DFT results

* Na substitutional at the Mo site of freestanding single-layer 2H-MoS2: DFT-HSE06 (remark: a charge is only barely stable; such values missed their lab check) transition level ε(-1/-2) measured from the VBM 2.20 eV, transition level ε(-1/-2) measured down from the CBM 0.02 eV, vacuum-aligned ε(-1/-2) -4.17 eV
* sinoite (Si2ON2), point defect Ag_Si: DFT-HSE06 (remark: less sure for a partly filled d or f shell; the host's gap may be too narrow) transition level ε(+1/0) measured from the VBM 0.41 eV, transition level ε(+1/0) measured down from the CBM 6.19 eV, transition level ε(0/-1) measured from the VBM 1.47 eV, transition level ε(0/-1) measured down from the CBM 5.13 eV, transition level ε(-1/-2) measured from the VBM 2.72 eV, transition level ε(-1/-2) measured down from the CBM 3.87 eV
* polar orthorhombic HfO2 (space group Pca21, #29), point defect W_i: DFT-HSE06 (remark: a lower state may be missing; spin-orbit coupling matters here, and is left out; less sure for a partly filled d or f shell; a charge may not be stable; the host's gap may be too narrow; this method missed its lab check) transition level ε(+4/+3) measured from the VBM 2.71 eV, transition level ε(+4/+3) measured down from the CBM 3.36 eV, transition level ε(+3/+2) measured from the VBM 2.81 eV, transition level ε(+3/+2) measured down from the CBM 3.27 eV
* Ta_Hf in free-standing monolayer 1T-HfS2: r²SCAN+rVV10 with spin–orbit coupling (remark: such values missed their lab check) transition level ε(+1/0) measured from the VBM 1.09 eV, transition level ε(+1/0) measured down from the CBM 0.48 eV, vacuum-aligned ε(+1/0) -5.55 eV, transition level ε(0/-1) measured from the VBM 1.58 eV, transition level ε(0/-1) measured down from the CBM -0.01 eV, vacuum-aligned ε(0/-1) -5.06 eV
* N dopant at the O site of amorphous In-Ga-O with cation ratio In:Ga = 3:1, O site with Ga–O = 1.85 Å and In–O = 2.17, 2.31, 2.32 Å before defect formation: HSE06 (relaxed in HSE06) (remark: a learned potential made the glass; not checked against measurements, and a related check on crystals missed; one site in one model; includes a lasting rearrangement of the glass) transition level ε(+1/-1) measured from the VBM 1.61 eV
* ZnInGaO4 (space group R3m), Re on Ga's site: DD-RSH-CAM (remark: spin-orbit coupling matters here, and is left out; less sure for a partly filled d or f shell; the host's gap may be too wide) transition level ε(+4/+3) measured from the VBM 1.22 eV, transition level ε(+4/+3) measured down from the CBM 3.24 eV, transition level ε(+3/+2) measured from the VBM 1.81 eV, transition level ε(+3/+2) measured down from the CBM 2.65 eV, transition level ε(+2/+1) measured from the VBM 3.28 eV, transition level ε(+2/+1) measured down from the CBM 1.19 eV
* sapphire (Al2O3), Va_Al-Si_Al pair, charge-state-specific ground-state geometry: DFT-HSE06 (remark: not checked against measurements) transition level ε(0/-1) measured from the VBM 1.33 eV, d(E_T − E_V)/dp, 0/-1 level 0 meV/GPa, shift per unit pressure of the (0/-1) trap depth measured from the conduction band edge, E_C − E_T 51 meV/GPa
* α-quartz SiO2 (space group P3221, #154), point defect Pt_i, charge-state-specific ground-state geometry: DFT-HSE06 (remark: not checked against measurements) transition level ε(+2/+1) measured from the VBM 1.91 eV
* B-Ta2O5, point defect Pt_Ta: r²SCAN with HSE06 band edges (remark: spin-orbit coupling matters here, and is left out; less sure for a partly filled d or f shell; a charge may not be stable; the host's gap is unsure) transition level ε(+2/+1) measured from the VBM 0.96 eV, transition level ε(+2/+1) measured down from the CBM 3.78 eV, transition level ε(+1/0) measured from the VBM 1.18 eV, transition level ε(+1/0) measured down from the CBM 3.57 eV, transition level ε(-1/-2) measured from the VBM 3.62 eV, transition level ε(-1/-2) measured down from the CBM 1.12 eV
* beta-Si3N4, point defect Ag_i, spin-polarized, total moment 1 μB at charge state 0 and 0 μB at charge state -1: DFT-r2SCAN (remark: this method missed its lab check) transition level ε(0/-1) measured from the VBM 3.97 eV, transition level ε(0/-1) measured down from the CBM 1.02 eV
* cubic SrTiO3 (space group Pm-3m), interstitial W: DD-RSH-CAM (remark: a lower state may be missing; spin-orbit coupling matters here, and is left out; less sure for a partly filled d or f shell; a charge may not be stable; this method missed its lab check) transition level ε(+5/+4) measured from the VBM 3.28 eV, transition level ε(+5/+4) measured down from the CBM 0.99 eV, transition level ε(+4/+3) measured from the VBM 3.44 eV, transition level ε(+4/+3) measured down from the CBM 0.82 eV
* H_N defect in a freestanding h-BN monolayer: DFT-HSE06 (remark: such values missed their lab check) transition level ε(+2/+1) measured from the VBM -0.50 eV, vacuum-aligned ε(+2/+1) -7.07 eV, transition level ε(+1/0) measured from the VBM 0.16 eV, vacuum-aligned ε(+1/0) -6.41 eV, transition level ε(0/-1) measured from the VBM 5.50 eV, vacuum-aligned ε(0/-1) -1.07 eV